Calculated properties

[DFT (r2SCAN)] amorphous SiO₂ (1.4 free OH nm⁻²), one impact of a neutral 25 eV Kr atom, incident along the normal, aimed at a point 0.1 Å from the highest Si atom, on a line that passes 1.28 Å from O at the top and 1.96 Å from H 0.1 Å above the top, slab at 0 K (remark: not checked against measurements; one trajectory, not a mean; a learned potential made the glass): E(relaxed slab) + E(departed species at rest) − E(initial slab) − E(free projectile) = 3.68 eV
[r2SCAN+rVV10 on r2SCAN geometries] fluorinated monoclinic HfO2(-111), with 18.3 F per nm², one impact of a neutral 25 eV Ne atom, incident along the normal, aimed at a point 0.1 Å from the highest Hf atom, on a line that passes 0.54 Å from F 1.8 Å above the top and 0.10 Å from Hf at the top, slab at 0 K (remark: not checked against measurements; one trajectory, not a mean): E(relaxed slab) + E(departed species at rest) − E(initial slab) − E(free projectile) = 2.49 eV
[r2SCAN+rVV10 on r2SCAN geometries] hydrogen-terminated silicon (100) in the 2×1 reconstruction (one H at each end of every dimer), one impact of a neutral 50 eV Ar atom, incident at 55° from the normal, on a line that passes 1.07 Å from H 1.4 Å above the top and 1.85 Å from Si at the top, slab at 0 K (remark: not checked against measurements; a longer run might end differently; one trajectory, not a mean): E(relaxed slab) + E(departed species at rest) − E(initial slab) − E(free projectile) = 10.18 eV
[PBEsol on r2SCAN geometries] bare TiN(100), one impact of a neutral 25 eV F atom, incident along the normal, on a line that passes 1.08 Å from N at the top and 1.12 Å from Ti 0.2 Å below the top, slab at 0 K (remark: not checked against measurements; one trajectory, not a mean): net energy change after the F impact: relaxed slab with the F plus whatever left it at rest, minus pristine slab plus free F = -5.48 eV